DFT results

formula, space group, theory, remark, result
RuB, I41md, DFT-r2SCAN, -, magnetic moment 0.0 μB/atom
Ca3PrPd2Hg2, No. 123, DFT-r2SCAN, 4f moments left out; the magnetic order is undecided, largest atomic moment 0.20 μB; magnetisation 0.03 T; size of the spin polarisation at Fermi level 6 %; lead of parallel spins over the best other order 2 meV per magnetic atom
Cu2Mg7O10, No. 12, r2SCAN+rVV10, -, volume 9 Å³/atom
AgV3S6, No. 157, DFT-r2SCAN, -, volume 20 Å³/atom
SiB2P2, No. 82, DFT-r2SCAN, -, magnetic moment 0.0 μB/atom
ScW2B6, No. 166, DFT-PBE, -, formation energy -0.5 eV/atom
MnRh2Se4, No. 8, r2SCAN+rVV10, -, largest atomic moment 3.91 μB; magnetisation 0.00 T; lead of parallel spins over the best other order -89 meV per magnetic atom
AgVCl6, No. 15, r2SCAN+rVV10, -, volume 24 Å³/atom
titanous chloride, No. 65, r2SCAN+U+rVV10, -, magnetic moment 0.0 μB/atom
LuBiF6, P21/m, DFT-r2SCAN, -, density 8.04 g/cm³; energy above competing phases 6 meV/atom; cohesive energy 4.98 eV/atom
Y2Pt9Ga8, R-3m, DFT-r2SCAN, -, density 12.99 g/cm³; cohesive energy 5.13 eV/atom; states at Fermi level 0.44 per eV per atom
Na2FeO3, No. 36, DFT-r2SCAN, -, largest atomic moment 2.75 μB; magnetisation 0.00 T
KHoBeF6, No. 11, r2SCAN+rVV10, -, volume 13 Å³/atom
LiAg2DyCl6, No. 146, r2SCAN+rVV10, -, volume 23 Å³/atom
Fe4Co5Ge3, No. 47, DFT-r2SCAN, -, volume 12 Å³/atom
Ac2CoAl2O7, No. 113, r2SCAN+U, -, largest atomic moment 2.50 μB; magnetisation 0.00 T; lead of parallel spins over the best other order -2 meV per magnetic atom